Calculated properties

Compound  Space group  Functional  Remark  θD from the mean sound velocity [K]
ordered In2.5Al0.5N2As  Cm  PBEsol  doubtful  323.1